DFT results

Task: estimate the HSE06 on r²SCAN geometries result for an In atom (bonded to 6 O; 3.72 Å from the defect) at interstitial H (charge -1; as H on metal; nearest metals In at 1.9 Å, In at 2.0 Å, Zn at 2.9 Å, In at 3.1 Å and In at 3.1 Å) in In-Zn-O in the amorphous phase (In:Zn at. ratio 2:1) (remark: such values missed their lab check, which had only other elements; a learned potential made the glass; usually not the lowest form at this charge; the sign means little, as η is near 1).
Answer: quadrupole coupling C_Q of ¹¹⁵In 209 MHz

Q: What does HSE06 on r²SCAN geometries give for an In atom (with a share of the trapped electrons; neighbours O at 2.10, 2.32, 2.35, 2.39 and 2.47 Å; nearest metal Zn at 2.72 Å; 2.86 Å from the defect) at interstitial H (charge -1; as a hydroxyl; nearest metals Zn at 2.6 Å, In at 2.7 Å, Ga at 2.8 Å, In at 2.9 Å and In at 2.9 Å) in amorphous In-Ga-Zn oxide (In:Ga:Zn = 5:1:6) (remark: such values missed their lab check, which had only other elements; a learned potential made the glass; it may ionize in a larger cell; metals trap two of the electrons, and in HSE06 such forms are almost never as stable as charge +1)?
A: The quadrupole coupling C_Q of ¹¹⁵In is -414 MHz and the field-gradient asymmetry η is 0.06.

Q: What does HSE06 on r²SCAN geometries give for an In atom (bonded to 6 O; 3.90 Å from the defect) at interstitial H (charge +1; as a hydroxyl; nearest metals In at 2.7 Å, In at 2.7 Å, In at 2.8 Å, Ga at 3.1 Å and In at 3.5 Å) in In-Ga-O in the amorphous phase (In:Ga at. ratio 3:1) (remark: such values missed their lab check, which had only other elements; a learned potential made the glass)?
A: The quadrupole coupling C_Q of ¹¹⁵In is -223 MHz.

Task: estimate the HSE06 on r²SCAN geometries result for an In atom (bonded to 6 O; 3.44 Å from the defect) at an O vacancy with one H 3.0 Å away (charge +1; as H on metal; the missing O was bonded to 2 In and 2 Ga; the metals nearest to the vacant site are In at 2.2 Å, Ga at 2.4 Å, Ga at 2.4 Å, In at 2.8 Å and Ga at 3.4 Å) in amorphous In-Ga oxide (In:Ga = 1:1) (remark: such values missed their lab check, which had only other elements; a learned potential made the glass).
Answer: quadrupole coupling C_Q of ¹¹⁵In 191 MHz

Q: What does HSE06 on r²SCAN geometries give for an In atom (with a share of the trapped electrons; neighbours O at 2.05, 2.21, 2.36 and 2.43 Å; nearest metal Ga at 2.70 Å; 1.79 Å from the defect) at an O vacancy holding one H (charge -1; as H on metal; the missing O was bonded to 3 In and 1 Ga; nearest metals In at 1.8 Å, Ga at 1.9 Å, In at 2.4 Å, In at 2.8 Å and In at 3.4 Å) in amorphous mixed oxide of indium, gallium and zinc in the atomic proportions 10:1:1 (remark: such values missed their lab check, which had only other elements; a learned potential made the glass; it may ionize in a larger cell; metals trap two of the electrons, and in HSE06 such forms are almost never as stable as charge +1; the sign means little, as η is near 1)?
A: The quadrupole coupling C_Q of ¹¹⁵In is -350 MHz and the field-gradient asymmetry η is 0.87.

Q: What does DFT-r2SCAN give for an In atom (bonded to 6 O; 3.09 Å from the defect) at interstitial H (charge -1; as H on metal; nearest metals In at 1.9 Å, In at 1.9 Å, In at 3.1 Å, In at 3.3 Å and Zn at 3.4 Å) in In-Zn-O in the amorphous phase (In:Zn at. ratio 5:1) (remark: such values missed their lab check, which had only other elements; a learned potential made the glass; usually not the lowest form at this charge)?
A: The quadrupole coupling C_Q of ¹¹⁵In is -129 MHz and the field-gradient asymmetry η is 0.85.

Q: What does DFT-r2SCAN give for an In atom (bonded to 5 O; 3.87 Å from the defect) at an O vacancy (charge +2; the missing O was bonded to 2 Ga and 1 Zn; nearest metals Ga at 1.7 Å, Ga at 2.3 Å, Zn at 2.5 Å, Ga at 3.4 Å and Zn at 3.7 Å) in amorphous In-Ga-Zn oxide (In:Ga:Zn = 2:3:1) (remark: such values missed their lab check, which had only other elements; a learned potential made the glass; includes a lasting rearrangement of the glass; the sign means little, as η is near 1)?
A: The quadrupole coupling C_Q of ¹¹⁵In is -119 MHz and the field-gradient asymmetry η is 0.98.

Q: What does DFT-r2SCAN give for an In atom (neighbours O at 2.11, 2.15, 2.19, 2.19 and 2.26 Å; H at 1.88 Å; nearest metal Ga at 3.05 Å; 1.88 Å from the defect) at an O vacancy holding one H (charge -1; as H on metal; the missing O was bonded to 4 In; nearest metals In at 2.1 Å, In at 2.2 Å, In at 2.3 Å, In at 2.4 Å and Ga at 2.7 Å) in In-Ga-O in the amorphous phase (In:Ga at. ratio 2:1) (remark: such values missed their lab check, which had only other elements; a learned potential made the glass; it may ionize in a larger cell; metals trap two of the electrons, and in HSE06 such forms are almost never as stable as charge +1)?
A: The quadrupole coupling C_Q of ¹¹⁵In is -77 MHz and the field-gradient asymmetry η is 0.16.

Task: estimate the LAK on r²SCAN geometries result for an In atom (with a share of the trapped electrons; neighbours O at 2.13, 2.17, 2.31 and 2.51 Å; nearest metal In at 2.84 Å; 1.59 Å from the defect) at an O vacancy holding one H (charge -1; as H on metal; the missing O was bonded to 2 In and 2 Zn; nearest metals In at 1.6 Å, In at 2.0 Å, Zn at 2.1 Å, Zn at 3.2 Å and Zn at 3.5 Å) in amorphous mixed oxide of indium, gallium and zinc in the atomic proportions 5:1:3 (remark: such values missed their lab check, which had only other elements; a learned potential made the glass; metals trap two of the electrons, and in HSE06 such forms are almost never as stable as charge +1).
Answer: quadrupole coupling C_Q of ¹¹⁵In 285 MHz and field-gradient asymmetry η 0.82

Q: What does DFT-r2SCAN give for an In atom (bonded to 4 O; to 5 O without the defect; 2.79 Å from the defect) at an O vacancy holding two H (charge 0; as two H on metals; the missing O was bonded to 3 In and 1 Ga; nearest metals Ga at 1.9 Å, In at 2.3 Å, In at 2.4 Å, In at 2.8 Å and Zn at 3.3 Å) in amorphous InGaZnO4 of low density (5.53 g/cm³) (remark: such values missed their lab check, which had only other elements; a learned potential made the glass; includes a lasting rearrangement of the glass)?
A: The quadrupole coupling C_Q of ¹¹⁵In is -218 MHz and the field-gradient asymmetry η is 0.71.

Task: estimate the LAK on r²SCAN geometries result for an In atom (bonded to 4 O and 1 H; to 5 O without the defect; 2.16 Å from the defect) at an O vacancy holding one H (charge +1; as H on metal; the missing O was bonded to 1 In, 1 Ga and 1 Zn; nearest metals Ga at 1.7 Å, In at 2.3 Å, Zn at 2.4 Å, In at 3.3 Å and Zn at 3.3 Å) in amorphous In-Ga-Zn oxide (In:Ga:Zn = 2:1:2) (remark: such values missed their lab check, which had only other elements; a learned potential made the glass).
Answer: quadrupole coupling C_Q of ¹¹⁵In -275 MHz

Q: What does LAK on r²SCAN geometries give for an In atom (with a share of the trapped electrons; neighbours O at 2.07, 2.12, 2.17 and 2.50 Å; nearest metal In at 2.89 Å; 1.9 Å from the defect) at an O vacancy with one H 3.3 Å away (charge -1; as H on metal; the missing O was bonded to 3 In; the metals nearest to the vacant site are In at 1.4 Å, In at 1.9 Å, In at 2.3 Å, In at 3.1 Å and In at 3.8 Å) in amorphous-phase In2O3 (remark: such values missed their lab check, which had only other elements; a learned potential made the glass; metals trap two of the electrons, and in HSE06 such forms are almost never as stable as charge +1; the sign means little, as η is near 1)?
A: The quadrupole coupling C_Q of ¹¹⁵In is -171 MHz and the field-gradient asymmetry η is 0.92.

Task: estimate the HSE06 on r²SCAN geometries result for an In atom (with a share of the trapped electrons; neighbours O at 2.09, 2.15 and 2.17 Å; nearest metal Zn at 2.60 Å; 4.52 Å from the defect) at interstitial H (charge -1; as a hydroxyl; nearest metals Zn at 2.4 Å, In at 2.6 Å, Ga at 2.6 Å, In at 2.7 Å and In at 2.9 Å) in amorphous mixed oxide of indium, gallium and zinc in the atomic proportions 3:1:1 (remark: such values missed their lab check, which had only other elements; a learned potential made the glass; metals trap two of the electrons, and in HSE06 such forms are almost never as stable as charge +1; includes a lasting rearrangement of the glass).
Answer: quadrupole coupling C_Q of ¹¹⁵In -296 MHz and field-gradient asymmetry η 0.72

Q: What does HSE06 on r²SCAN geometries give for an In atom (bonded to 5 O; 3.96 Å from the defect) at an O vacancy (charge 0; the missing O was bonded to 1 In and 2 Ga; nearest metals Ga at 1.8 Å, In at 1.8 Å, Ga at 2.6 Å, Ga at 3.3 Å and Ga at 3.3 Å) in amorphous mixed oxide of indium, gallium and zinc in the atomic proportions 1:4:1 (remark: such values missed their lab check, which had only other elements; a learned potential made the glass)?
A: The quadrupole coupling C_Q of ¹¹⁵In is -164 MHz.

Task: estimate the DFT-r2SCAN result for an In atom (bonded to 6 O; 3.88 Å from the defect) at an O vacancy holding one H (charge +1; as H on metal; the missing O was bonded to 1 In and 2 Ga; nearest metals Ga at 1.7 Å, In at 2.7 Å, Ga at 2.9 Å, Ga at 3.0 Å and Zn at 3.1 Å) in amorphous In-Ga-Zn oxide (In:Ga:Zn = 1:2:1) (remark: such values missed their lab check, which had only other elements; a learned potential made the glass).
Answer: quadrupole coupling C_Q of ¹¹⁵In -124 MHz and field-gradient asymmetry η 0.34

Task: estimate the HSE06 on r²SCAN geometries result for an In atom (bonded to 6 O; 3.94 Å from the defect) at an O vacancy holding one H (charge -1; as H on metal; the missing O was bonded to 1 In and 3 Zn; nearest metals Zn at 1.9 Å, Zn at 2.0 Å, Zn at 2.1 Å, In at 2.6 Å and Zn at 3.1 Å) in In-Zn-O in the amorphous phase (In:Zn at. ratio 1:5) (remark: such values missed their lab check, which had only other elements; a learned potential made the glass; metals trap two of the electrons, and in HSE06 such forms are almost never as stable as charge +1).
Answer: quadrupole coupling C_Q of ¹¹⁵In 213 MHz

Q: What does DFT-r2SCAN give for an In atom (bonded to 5 O; 3.83 Å from the defect) at an O vacancy holding one H (charge +1; as H on metal; the missing O was bonded to 1 In and 2 Zn; nearest metals Zn at 1.8 Å, Zn at 1.9 Å, In at 2.4 Å, In at 3.4 Å and Zn at 3.5 Å) in amorphous In-Zn oxide (In:Zn = 1:1) (remark: such values missed their lab check, which had only other elements; a learned potential made the glass)?
A: The quadrupole coupling C_Q of ¹¹⁵In is 175 MHz and the field-gradient asymmetry η is 0.87.

Q: What does DFT-r2SCAN give for an In atom (bonded to 6 O; 3.60 Å from the defect) at an O vacancy (charge +2; the missing O was bonded to 3 In and 1 Ga; nearest metals Ga at 2.3 Å, In at 2.6 Å, In at 2.6 Å, In at 2.6 Å and Zn at 2.7 Å) in amorphous mixed oxide of indium, gallium and zinc in the atomic proportions 4:1:1 (remark: such values missed their lab check, which had only other elements; a learned potential made the glass; the sign means little, as η is near 1)?
A: The quadrupole coupling C_Q of ¹¹⁵In is -254 MHz and the field-gradient asymmetry η is 1.

Q: What does HSE06 on r²SCAN geometries give for an In atom (bonded to 6 O at 2.03 to 2.62 Å) in amorphous mixed oxide of indium, gallium and zinc in the atomic proportions 3:2:1 (quenched, defect-free, sample ID 6) (remark: such values missed their lab check, which had only other elements; a learned potential made the glass; the sign means little, as η is near 1)?
A: The quadrupole coupling C_Q of ¹¹⁵In is -302 MHz.

Q: What does HSE06 on r²SCAN geometries give for an In atom (bonded to 4 O and 1 H; to 4 O without the defect; 1.87 Å from the defect) at an O vacancy holding one H (charge +1; as H on metal; the missing O was bonded to 1 In and 3 Zn; nearest metals Zn at 1.7 Å, In at 1.9 Å, Zn at 2.2 Å, Zn at 2.7 Å and In at 3.3 Å) in In-Zn-O in the amorphous phase (In:Zn at. ratio 1:2) (remark: such values missed their lab check, which had only other elements; a learned potential made the glass)?
A: The quadrupole coupling C_Q of ¹¹⁵In is -198 MHz.

Q: What does DFT-r2SCAN give for an In atom (bonded to 6 O at 2.08 to 2.33 Å) in In-Ga-O in the amorphous phase (In:Ga at. ratio 1:5) (quenched, defect-free, sample ID 5) (remark: such values missed their lab check, which had only other elements; a learned potential made the glass)?
A: The quadrupole coupling C_Q of ¹¹⁵In is -162 MHz and the field-gradient asymmetry η is 0.33.